Computed values

Q: What does r2SCAN+rVV10 give for the P_S–V_S complex with the vacancy across the layer in free-standing monolayer 2H-MoS2 (remark: not checked against measurements)?
A: The pairing energy (neutral pair from neutral constituents, positive if bound) is 0.21 eV.

Task: estimate the r2SCAN+rVV10 result for free-standing 2H-WS2 monolayer with W replacing one S atom and a neighbouring S atom missing from the same plane (remark: not checked against measurements).
Answer: pairing energy (neutral pair from neutral constituents, positive if bound) 0.86 eV

Q: What does HSE06 give for Nb on W's site beside an adatom of H in free-standing monolayer 2H-WSe2 (remark: the same atoms are lower as another defect; not checked against measurements)?
A: The pairing energy (neutral pair from neutral constituents, positive if bound) is 1.57 eV.